First-principles data

formula, symmetry, case, theory, remark, result, expt.
Cs₂PtF₂Br₂, "Pmm2, no. 25", -, DFT (PBEsol), without LO-TO splitting, top zone-centre optical mode 448 1/cm, -
intermetallic HfMn₃CuZn, "R3m, no. 160", -, PET-OMat-S (machine-learned potential), -, lowest zone-center optical phonon frequency (negative if imaginary) 92.17 1/cm, -
silver cadmium lead telluride (Ag₂CdPbTe₄), "I-42m, no. 121", -, revTPSS, -, density of states within about 0.2 eV of the Fermi energy 0.244 states/eV per atom, -
intermetallic Rh₂AgCu₃, "P4/mmm, no. 123", -, SOGGA11, -, density of states within about 0.2 eV of the Fermi energy 1.270 states/eV per atom; spin polarization near EF -14.19 %; highest spin magnetic moment among all atomic sites 0.322 μ_B, -
barium iridium nickel arsenide (BaIrNiAs₂), "I-4m2, no. 119", -, DFT (PBEsol), -, computed electronic band gap 0.00 eV, -
intermetallic BaLa, "P-6m2, no. 187", -, HSEsol, -, bulk modulus B 16 GPa, -
HfTiAg2, P4mm, -, r2SCAN+SOC, -, E_form -0.07 eV per atom, -
ZnGa₂SiAs₄, "I-42m, no. 121", "ε_biax = +2% in the (100) plane, all other strains zero", r2SCAN meta-GGA, -, lowest zone-center optical phonon frequency (negative if imaginary) 84.02 1/cm, -
Ca4AsP11, P1, +1% biaxial strain in the (100) plane, r2SCAN meta-GGA, -, distance from Ca to its farthest first-shell neighbor 3.990 Å; out-of-plane strain ε⊥ for the (100) orientation -0.573 %, -
intermetallic V₃Mn₆Al₂Ga, "Immm, no. 71", -, DFT (PBEsol), doubtful, E_form -0.30 eV per atom, -
SiGe₃S₄, "Cm, no. 8", -, HSE06+D3(BJ), doubtful, computed electronic band gap 0.60 eV, -
BaTe3, C2/m, -, PET-OMat-S (machine-learned potential), -, E_form -0.86 eV per atom, -
Pt4SiGe, Imma, -, MACE-MPA-0 (machine-learned potential), without LO-TO splitting, top zone-centre optical mode 435 1/cm, -
galena (PbS), -, +3% shear deformation between [110] and [001], DFT-LDA, doubtful: the gap is so narrow that the bands may be crossed or inverted, computed Eg^dir 0.224 eV, "unstrained PbS (rocksalt, Fm-3m): smallest direct gap 0.41 eV (300 K, direct)"
Ti₂V₃CN₄, "P-6m2, no. 187", -, DFT (PBEsol), -, bulk modulus B 306 GPa, -
La₃GeSe₂, "C2/m, no. 12", -, HSE06 hybrid DFT, -, computed electronic band gap 0.00 eV, -
manganese copper germanide (Mn₂CuGe), "P4/mmm, no. 123", -, MACE-MPA-0 (machine-learned potential), -, lowest zone-center optical phonon frequency (negative if imaginary) 137.1 1/cm, -
silver indium scandium oxide (Ag₂InScO₄), "P-3m1, no. 164", -, MACE-MPA-0+D3(BJ) (machine-learned potential), without LO-TO splitting, top zone-centre optical mode 610 1/cm, -
scandium zirconium nitride (ScZr₃N₄), "Pm-3m, no. 221", -, MACE-MPA-0 (machine-learned potential), -, average volume per atom 12.0 Å³ per atom, -
intermetallic Ti₄Cu₃Hg, "I4/mmm, no. 139", -, r2SCAN meta-GGA, -, E_form 0.00 eV per atom, -
sodium thallium sulfide (NaTlS), "P3m1, no. 156", -, QSGW, -, computed electronic band gap 2.92 eV, -
Y₅SbP₄, "Immm, no. 71", -, AM05, doubtful: it includes the strain energy of another functional's geometry, E_form -1.49 eV per atom, -
cobalt zirconium tantalum silicide (Co₄ZrTaSi₄), "Cmmm, no. 65", "ε_biax = +1.6% in the (001) plane, all other strains zero", r2SCAN meta-GGA, -, density of states within about 0.2 eV of the Fermi energy 0.425 states/eV per atom; strain energy 10.49 meV/atom; ⟨σ∥⟩ (tension positive) 7.860 GPa, -
In₃PAsSb, "Cm, no. 8", -, r2SCAN meta-GGA, -, density ρ 5.355 g/cm3; mean distance to the closest neighbouring atom 2.622 Å; lattice parameter a 14.51 Å; lattice parameter b 4.373 Å; c lattice constant 6.182 Å; β angle of the conventional unit cell 115.2 degrees, -
intermetallic SrCuSn, "P6₃/mmc, no. 194", -, r2SCAN meta-GGA, -, bulk modulus B 49 GPa, -
FeNiO3, R-3, -, DFT (PBEsol), doubtful, average volume per atom 8.7 Å³ per atom, -
yttrium gold silicide (YAu₂Si₂), "I4/mmm, no. 139", -, r2SCAN meta-GGA, -, density of states within about 0.2 eV of the Fermi energy 0.224 states/eV per atom, -
ruthenium cobalt lead oxide (RuCoPbO₆), "P312, no. 149", at 4 GPa, HSEsol, -, net magnetization 0.33 μB per atom, -
TiSn₃SSe₇, "P3m1, no. 156", -, HSE06+D3(BJ), -, E_form -0.65 eV per atom, -
Li2Tl2STe2Se, C2, -, MACE-MPA-0+D3(BJ) (machine-learned potential), -, E_form -0.53 eV per atom, -
RbLiCdSeS, C2221, -, r2SCAN meta-GGA, -, hole effective mass (harmonic mean over directions) 0.780 m₀; ω_max(Γ) of the simulation cell 352.8 1/cm; ΔE_mix vs. I-4m2 RbLiCdS₂ and I-4m2 RbLiCdSe₂ 2.712 meV/atom, -
intermetallic TaMoIrPt, "Pmmm, no. 47", -, r2SCAN+SOC, -, E_form -0.55 eV per atom, -